{"formula": "BaCr2(SeO3)4", "sg": "P-1", "xc": "hybrid DFT (HSE06)", "computed band gap [eV]": 4.51}
{"formula": "F6GdV", "sg": "Fm-3m", "xc": "r2SCAN+U", "net magnetic moment [μB/atom]": 0.62}
{"formula": "As4Hf2Pd4Zr", "sg": "Pm", "xc": "DFT (r2SCAN)", "remark": "metallic, and in good metals electrons carry most of the heat", "bulk over shear modulus": 2.44, "longitudinal sound speed [km/s]": 4.61, "transverse sound speed [km/s]": 2.37, "mean sound speed [km/s]": 2.66, "Debye temperature [K]": 302, "minimum lattice thermal conductivity [W/(m K)]": 0.76}
{"formula": "CoGeS", "sg": "P21/c", "xc": "hybrid DFT (HSE06)", "computed band gap [eV]": 0.43}
{"formula": "AcClO", "sg": "P4/nmm", "xc": "DFT (r2SCAN)", "r2SCAN gap without the coupling [eV]": 4.84}
{"formula": "GaNi9Zr2", "sg": "P4/mmm", "xc": "DFT (r2SCAN)", "reflectance (450 nm) [%]": 59, "reflectance (550 nm) [%]": 60, "reflectance (633 nm) [%]": 66, "reflectance (650 nm) [%]": 66}
{"formula": "CrCuTi2", "sg": "P4/mmm", "xc": "DFT (r2SCAN)", "interband ε2 (3 eV)": 20, "interband ε2 (5 eV)": 10}
{"formula": "CdZrF6", "sg": "Fm-3m", "xc": "DFT (r2SCAN)", "mean Bader basin volume (Cd) [Å³]": 14.5, "mean Bader basin volume (Zr) [Å³]": 9.9, "mean Bader basin volume (F) [Å³]": 17.2}
{"formula": "CIn4La9", "sg": "I4/m", "xc": "DFT (r2SCAN)", "states at the Fermi level [per eV per atom]": 0.60}
{"formula": "Pb2EuI6", "sg": "R-3m", "xc": "r2SCAN+rVV10", "computed least direct gap [eV]": 0.44, "computed band gap with spin-orbit coupling [eV]": 0.00}
{"formula": "CoMnO6Ru", "sg": "P42nm", "xc": "r2SCAN+U", "plasma frequency [eV]": 0.37, "rms Fermi velocity [×10⁵ m/s]": 0.80, "resistivity times mean free path [×10⁻¹⁶ Ω m²]": 316, "lowest plasma frequency [eV]": 0.35, "highest plasma frequency [eV]": 0.38, "resistivity times mean free path along best axis [×10⁻¹⁶ Ω m²]": 309}
{"formula": "C10H12FeN6O2PdS4", "sg": "P-1", "xc": "r2SCAN+rVV10", "mean Bader basin volume (Fe) [Å³]": 8.7, "mean Bader basin volume (Pd) [Å³]": 20.3, "mean Bader basin volume (C) [Å³]": 9.9, "mean Bader basin volume (O) [Å³]": 14.9, "mean Bader basin volume (N) [Å³]": 17.2, "mean Bader basin volume (H) [Å³]": 5.8}